Calculated properties

formula & symmetry & case & functional & remark & result \\
\hline
Si(110), with one H on each top Si atom & - & etch step (*Si)(*SiH)2SiH + HF(g) + H2O(g) → (*Si)(*SiH)2SiF + H2(g) + H2O(g) (HF replacing H, with H2O as the proton's relay), 1.25 nm² cell & transition-state theory on HSE06-D3(BJ)//r2SCAN+rVV10 with a CCSD(T) cluster correction & r2SCAN+rVV10 missed its lab check on barriers & log10 k (k in s⁻¹, reaction from the adsorbed state, 25 °C) -15.6; log10 k (k in s⁻¹, reaction from the adsorbed state, 250 °C) -4.7; log10 k (k in s⁻¹, reaction from the adsorbed state, 600 °C) 1.0 \\
β-phase Si3N4 (0001) surface with areal densities of 6.0 NH2/nm² and 6.0 NH/nm² & - & band of the Si-N stretch of NH2 bonded to Si (mixed with the motion of the slab's own bonds; one mode per cell) at the reacting site after the step N-H* + HfCp(NMe2)3 → N-Hf(C5H5)(NMe2)2* + HNMe2, 1.5 nm² cell & GGA-PBEsol & the product may have lower forms & mean internuclear distance r of the bonds taking part in the stretch 1.726 Å \\
hydroxylated m-HfO2(001) (7.6 bridging OH/nm²) after adsorption of 0.9 HCl/nm² & - & 1.05 nm² cell & r2SCAN+rVV10 & - & mean net atomic charge (Bader) of added H with 1 O neighbors 0.61 e; mean H-O bond distance for added H coordinated to 1 O 0.971 Å \\
perovskite SrTiO3 with 2 Ba for Sr in 8 formula units & - & one quasi-random cell, stress-free, space group Cm, pseudocubic axes a ≤ b ≤ c, single domain at 0 K and fixed strain & GGA-PBEsol & the same calculation in r2SCAN+rVV10 missed its lab check; the cell is polar, so this may be a frozen ferroelectric's response; omits the quantum motion that keeps real SrTiO3 non-polar & smallest eigenvalue of the static dielectric tensor 91.7; intermediate principal static dielectric constant 175; highest principal value of the static permittivity tensor 443 \\
TS of the ligand exchange BCl3(g) + SiH2I2(g) → BCl2I(g) + SiH2ClI(g) & - & singlet path & ωB97X-D3(BJ) & - & Si-Cl distance (forming bond) 2.31 Å; MBO(Si···Cl) for the bond being formed 0.68 \\
Fe(CO)3⁻ formation by electron attachment to gas-phase FeCl(CO)3 with loss of a neutral chlorine atom & - & - & B2GP-PLYP-D3(BJ)//ωB97X-D3(BJ) & not checked against measurements; a ground state's spin is unsure; spin-contaminated & thermochemical threshold at 0 K 2.07 eV \\
OH-terminated α-cristobalite SiO2(101) (4.9 single silanols/nm²) & - & etch step (*O)3SiF + CH2F2(g) → (*O)2SiF2 + *OCH2F (CH2F2 breaking the Si-O back bond), 1.63 nm² cell & r2SCAN+rVV10 & - & r(Si-F) at the TS, bond formed 1.68 Å; r(O-C) at the TS, bond formed 2.32 Å; fluorine-carbon distance in the transition-state geometry, for the bond that breaks 2.37 Å; silicon-oxygen distance in the transition-state geometry, for the bond that breaks 1.74 Å; lower bound on the magnitude of the transition-state imaginary frequency 177 cm^-1 \\
one Sr atom on free-standing graphene with a single C vacancy & - & at the transition state for passing through & r2SCAN+rVV10 & - & perpendicular distance from the mid-plane of the sheet 0.12 Å; q_Bader(Sr) 1.46 e; site-projected moment of Sr (Hirshfeld scheme) 0.06 μ_B; net spin moment 0 μ_B; nearest-neighbor Sr–C distance 2.31 Å; E_def of the sheet 8.46 eV \\
zinc-blende Ge0.5Si0.5 & F-43m & Er_Si & DD-RSH-CAM & - & d_NN(Er–Ge) at q = +1 2.70 Å; off-centre displacement of the Er atom at charge +1 1.09 Å; d_NN(Er–Ge) at q = 0 2.70 Å; off-centre displacement of the Er atom at charge 0 1.06 Å; d_NN(Er–Ge) at q = -1 2.76 Å; off-centre displacement of the Er atom at charge -1 1.08 Å \\
NH2O⁻ attack on Si(SiH3)3-H (a cluster representing silicon) with Si–H cleavage in water & - & 3 further explicit waters, etchant at 1 mol/L, associative path & DLPNO-CCSD(T)/CBS//B3LYP-D4 plus ωB97M-V/SMD solvation & this method missed its lab check & ΔG(separated reactants → reactant complex) at 25 °C 30.9 kJ/mol; Gibbs free energy of the first transition state (Si-O bond formation) relative to the separated reactants at 25 °C 35.8 kJ/mol; free energy ΔG of the reaction intermediate referenced to infinitely separated reactants (adduct, 25 °C) 16.7 kJ/mol; G_rel of the second TS (Si–H bond rupture with H transfer, 25 °C, zero at the isolated reactants) 90.4 kJ/mol; Gibbs free energy change from the separated reactants to the product complex at 25 °C -27.3 kJ/mol \\
gas-phase dissociation Ti(NMe2)(OH)3 → Ti(NMe2)(OH)2 + OH & - & - & PBE0-D3(BJ)//ωB97X-D3(BJ) & not checked against measurements & energy required to break the bond at T = 0 K 4.45 eV \\
the gas-phase reaction Al(C2H5)Cl2 → AlCl2 + C2H5 & - & - & a collision-limit estimate on PBE0-D3(BJ) with Lindemann falloff & not checked against measurements & log k upper limit (base 10, k in s⁻¹) at 300 °C and 100 Pa N2 -9.1 \\
C2H6(a) → C2H5(a) + H(a) on the Si-terminated (112) face of the tetragonal polymorph of MoSi2 & - & - & harmonic transition-state theory on RPBE//rev-vdW-DF2 & - & log10 of the site-normalized backward rate constant in s⁻¹ at unit coverages, 300 °C -5.3; reactive sticking coefficient at 300 °C (log10) -16.0 \\
a-Si4O5N2 & - & one N2 molecule, at one cell's lowest site, centred 2.75 Å from the nearest atom of the undisturbed glass, closest contact N to O 2.72 Å, at rest & r2SCAN+rVV10 & a learned potential made the glass & total Bader charge of the molecule -0.02 e; intramolecular bond length 1.111 Å; maximum displacement magnitude among the glass matrix atoms 0.07 Å; ΔE_strain of the amorphous host 0.04 eV \\
non-crystalline In–Ga–Zn oxide with [In]:[Ga]:[Zn] = 3:1:2 & - & Ga atom (bonded to 4 O; 3.54 Å from the defect) at an O vacancy (charge +2; the missing O was bonded to 2 In and 1 Ga; nearest metals In at 2.3 Å, In at 2.4 Å, Ga at 2.6 Å, Zn at 3.4 Å and Ga at 3.5 Å) & LAK on r2SCAN geometries & such values missed their lab check; a learned potential made the glass & C_Q(⁷¹Ga) 10.5 MHz \\
IrSi deposition on the Si-terminated (011) face of IrSi (indexed with b < a < c) by thermal ALD with successive exposures to IrCl3, SiH4 and H2 & - & doses: 10 Pa for 2 s then 100 Pa for 10 s then 100 Pa for 10 s, with 5 s purges & a mean-field microkinetic model on rev-vdW-DF2 (worse than guessing on published processes) & this model missed its lab check; growth from the precursor alone may be false; some by-products' volatility is assumed; saturation is unsure, as dense layers rebuild the surface; unlimited, CVD-like growth from an endless supply of gas, off the film's composition; the amount may depend on the film's assumed reach; growth may be false, as a reactant would probably just condense & net Ir deposition per ALD cycle at 300 °C 180 atoms/nm²; net Si deposition per ALD cycle at 300 °C 310 atoms/nm² \\
RhAl & Pm-3m & 0.2 at.% excess Rh & r2SCAN + transition-state theory with r2SCAN vibrations & this method missed its lab check on diffusion in compounds; a lower path may exist & activation energy for net-transport (not tracer) diffusion of Rh at 300 °C 3.13 eV; log₁₀(D / cm² s⁻¹) for net Rh transport at 100 °C (non-tracer) -45.1; log₁₀(D / cm² s⁻¹) for net Rh transport at 300 °C (non-tracer) -30.3; log₁₀(D / cm² s⁻¹) for net Rh transport at 400 °C (non-tracer) -26.2; frequency factor D_0 for net Rh transport (not the tracer value) 0.002 cm²/s; activation volume ΔV* of the net-transport diffusion coefficient of Rh (not the tracer coefficient) -0.36 atomic volumes \\
amorphous indium zinc oxide with an atomic In:Zn ratio of 1:1 & - & O atom (bonded to 3 In and 2 Zn; to 2 In and 2 Zn without the defect; 3.83 Å from the defect) at an O vacancy (charge +2; the missing O was bonded to 3 In and 1 Zn; nearest metals Zn at 2.1 Å, In at 2.2 Å, In at 2.5 Å, In at 2.7 Å and Zn at 3.4 Å) & r²SCAN & not checked against measurements; a learned potential made the glass; without the cell's charged background, about 0.2 eV higher per unit of positive charge; with the core hole its sign may differ & initial-state O 1s binding energy relative to the average for oxygen in the defect-free film -0.12 eV; initial-state ΔBE(O 1s) vs. the same atom without the defect 0.18 eV \\
gas-phase dissociation Zr(MeCp)2Me(OMe) → Zr(MeCp)2(OMe) + CH3 & - & - & PBE0-D3(BJ)//ωB97X-D3(BJ) & not checked against measurements & energy required to break the bond at T = 0 K 2.41 eV \\
amorphous gallium zinc oxide with an atomic Ga:Zn ratio of 2:1 & - & O atom (neighbours Ga at 1.83 Å (which has 4 O), Ga at 1.86 Å (4 O), Ga at 1.89 Å (4 O)), defect-free, quenched sample 2 & HSE06 ΔSCF on r2SCAN geometries & not checked against measurements; a learned potential made the glass & O 1s core-level binding energy shift relative to the O average in the defect-free film 0.46 eV \\
reaction of Al(CH3CH(CH2)CH3)3Cl* with TiCl3* to form Al(CH3CH(CH2)CH3)2Cl* and Ti(CH3CH(CH2)CH3)Cl3* on aluminum-terminated Al3Ti(110) & - & - & rev-vdW-DF2 & this method missed its lab check; only an estimate, as no saddle converged & ΔE‡ from the separately adsorbed reactants 0.68 eV \\
Ru(CH3CH(CH2)CH3)Cl(CO)3* → RuCl(CO)3* + CH3CH(CH2)CH3* on the Al-terminated RuAl(100) surface & - & - & r2SCAN+rVV10//rev-vdW-DF2 & this method puts whole depositions too far uphill & reaction energy with each species adsorbed separately -0.74 eV \\
the second transition state in the aqueous cleavage of the Hf-O bond of Hf(OH)3-OY(OH)2(H2O) (a cluster model of doped or mixed HfO2) by HF2⁻ & - & 3 further explicit waters, etchant at 1 mol/L, a path on which the metal first binds the new group; at this point: H transfer & ωB97M-V/SMD//B3LYP-D4 & - & Wiberg bond index of the Hf–O bond to the leaving group 0.39; IAO net charge q(Hf) of the central atom 1.71 e; q_IAO(leaving O) -0.77 e \\
acetic acid adsorbed on 4H-SiC(0001), with one H on each top Si atom & - & coverage 1.02 per nm², intact & RPBE-D3//r2SCAN+rVV10 & not checked against measurements & E_ad (negative values indicate attraction to the surface) -0.23 eV \\
gas-phase reaction Hf(CH3O)(MeCp)2(CH3) → Hf(CH3O)(MeCp)(CH3) + MeCp & - & - & ωB97M(2)//PBE0-D3(BJ) & not checked against measurements & enthalpy of reaction at 298 K 413.5 kJ/mol \\
electron-attachment-induced cleavage of vapor-phase Ti(SiH3)Cl3 into neutral Ti(SiH3)Cl2 and the atomic chlorine anion & - & - & ωB97M-V//ωB97X-D3(BJ) & not checked against measurements; unsure, as CCSD(T) disagrees & thermochemical threshold at 0 K 0.56 eV \\
Y in place of Hf paired with a vacancy of O at the 180° domain wall on (010) in polar orthorhombic (Pca21) Hf0.5Zr0.5O2 & - & with the tetragonal pattern kept and the polar layers in register, cations ordered in planes that alternate along c, charge +1, defect at (0, 0, 0) and (0.25, -0.25, -0.25) of the non-polar parent's cell, 3-fold O site, one defect per 53 Å² of wall & PBEsol on r2SCAN+rVV10 geometries & not checked against measurements; uncorrected for its images' field, which can attract the wall; the defect changes its form as the wall passes & defect energy offset between the two domains, magnitude 0.062 eV \\
Sc atom inserted into amorphous Al2O3 & - & charge +1, Fermi level at mid-gap, mean over cells' lowest sites & PBEsol on r2SCAN geometries & not checked against measurements; a learned potential made the glass; the glass settled further in some cells; charge or spin leaves the guest in some cells & incorporation energy with respect to bulk Sc -1.56 eV; solution energy relative to a free Sc atom -6.09 eV \\
an adlayer of dmap on Ni-terminated δ-Ni2Si(100) (axes b < a < c) & - & 1.05 nm² cell, dmap: 1-dimethylamino-2-propoxide & rev-vdW-DF2 & - & Φ at 3.8 adsorbates per nm² 3.43 eV; q_Bader per adsorbate (average, 3.8 nm⁻²) -0.70 e \\
SiO2 model cluster Si(OSiH3)(OH)2-OSiH3 at the second intermediate of its silicon–oxygen bond cleavage by HF in aqueous medium & - & 4 further explicit waters, etchant at 1 mol/L, associative path; at this point: adduct & ωB97M-V/SMD//B3LYP-D4 & - & Wiberg bond index of the Si–O bond to the leaving group 0.67; IAO net charge q(Si) of the central atom 1.92 e; q_IAO(leaving O) -1.01 e; new-bond Si–F Wiberg index 0.52 \\
isolated system of one neutral magnesium atom and one neutral selenium atom & - & lowest electronic state found, spin-unrestricted & scalar-relativistic r2SCAN & - & spin-squared expectation value ⟨S²⟩ at 1.8 Å 0.00; spin-squared expectation value ⟨S²⟩ at 2 Å 0.00; spin-squared expectation value ⟨S²⟩ at 2.2 Å 0.00 \\
cleavage of chlorine from surface-bound SiCl3N(CH3)2, with SiCl2N(CH3)2 and Cl both staying adsorbed, on TaSi2(10-12) terminated by silicon & - & - & RPBE//rev-vdW-DF2 & the reactant is unbound in this method, so this means little & activation energy (E_a) relative to the adsorbed reactant state 0.96 eV \\